Simulation summary

With PET-OMAD-S (machine-learned potential), we obtain for CsCl3 in R-3m an elastic constant C11 of 12.41 GPa, an elastic constant C12 of 8.19 GPa, an elastic constant C13 of 3.44 GPa, an elastic constant C33 of 15.05 GPa and an elastic constant C44 of -0.40 GPa.